Simulation summary

crystal, space group, system, method, remark, result
Pd2Si (palladium silicide), "P-62m, hexagonal", "randomly located silicon vacancy defects (V_Si), mean over directions with stationary atoms, defect-to-lattice-site ratio 3.2:100, or 10% of the silicon positions", PBEsol + Kubo-Greenwood, not checked against measurements; part may come from the host's own distortion; many defects may have changed form on relaxing, residual electrical resistivity 64.8 uOhm cm; residual electrical resistivity normalized by defect concentration 20 μΩ cm per % of sites
Mo (molybdenum), "Im-3m, cubic", "O atoms dispersed at random in the lattice interstices, concentration of 3.0 per 100 host sites, no thermal vibrations, isotropic average", r²SCAN + Kubo-Greenwood on PBEsol geometries, not checked against measurements, residual electrical resistivity 22.8 uOhm cm; residual electrical resistivity normalized by defect concentration 7.6 μΩ cm per % of sites
Co65Al35 with an amorphous structure, -, "melt-quenched, begun with parallel moments, atoms at rest, two spin channels in parallel", PBEsol + Kubo-Greenwood, this method missed its lab check on glasses; spin mixing could raise it; one sample is partly crystalline; a learned potential made the glass, ρ_0 109 uOhm cm
WAl5, "P6_322, hexagonal", "randomly located aluminum vacancy defects (V_Al), mean over directions with stationary atoms, defect-to-lattice-site ratio 6.2:100, or 8% of the aluminum positions", PBEsol + Kubo-Greenwood, not checked against measurements; many defects may have changed form on relaxing, residual electrical resistivity 140 uOhm cm; residual electrical resistivity normalized by defect concentration 22 μΩ cm per % of sites
RhAl (rhodium aluminide), "Pm-3m, cubic", "randomly located aluminum vacancy defects (V_Al), mean over directions with stationary atoms, defect-to-lattice-site ratio 2.8:100, or 6% of the aluminum positions", PBEsol + Kubo-Greenwood, not checked against measurements; the extrapolation to zero broadening is over 20% unsure, residual electrical resistivity 11.7 uOhm cm; residual electrical resistivity normalized by defect concentration 4.1 μΩ cm per % of sites
amorphous Al3Ni, -, "melt-quenched, atoms at rest", PBEsol + Kubo-Greenwood, the same calculation in r2SCAN missed its lab check on glasses; not fully relaxed; a learned potential made the glass, ρ_0 74.9 uOhm cm
Rh (rhodium metal), "Fm-3m, cubic", "P randomly substituted for Rh, concentration of 12.0 per 100 host sites, no thermal vibrations, isotropic average", PBEsol + Kubo-Greenwood, not checked against measurements; many defects may have changed form on relaxing, residual electrical resistivity 54.2 uOhm cm; residual electrical resistivity normalized by defect concentration 4.5 μΩ cm per % of sites
YSi, Cmcm, "randomly placed Y vacancies, 6.2 per 100 lattice sites, or 12% of the Y sites, atoms at rest, averaged over directions", PBEsol + Kubo-Greenwood, not checked against measurements, residual electrical resistivity 160 uOhm cm; residual electrical resistivity normalized by defect concentration 26 μΩ cm per % of sites
RuSi, Pm-3m, "randomly placed Si atoms on Ru sites, 6.1 per 100 lattice sites, or 12% of the Ru sites, atoms at rest, averaged over directions", PBEsol + Kubo-Greenwood, not checked against measurements; many defects may have changed form on relaxing; not fully relaxed, residual electrical resistivity 89.6 uOhm cm; residual electrical resistivity normalized by defect concentration 15 μΩ cm per % of sites
Cu50Si50 with an amorphous structure, -, "quenched from the melt, no thermal motion", PBEsol + Kubo-Greenwood, the same calculation in r2SCAN missed its lab check on glasses; a learned potential made the glass, ρ_0 127 uOhm cm
TaC (tantalum carbide), "Fm-3m, cubic", "H randomly substituted for C, mean over directions with stationary atoms, defect-to-lattice-site ratio 2.9:100, or 6% of the carbon positions", r²SCAN + Kubo-Greenwood on PBEsol geometries, not checked against measurements, residual electrical resistivity 32.9 uOhm cm; residual electrical resistivity normalized by defect concentration 11 μΩ cm per % of sites
AlMo3, "Pm-3n, cubic", "Mo randomly substituted for Al, mean over directions with stationary atoms, defect-to-lattice-site ratio 12.0:100, or 48% of the aluminum positions", r²SCAN + Kubo-Greenwood on PBEsol geometries, not checked against measurements, residual electrical resistivity 81.0 uOhm cm; residual electrical resistivity normalized by defect concentration 6.8 μΩ cm per % of sites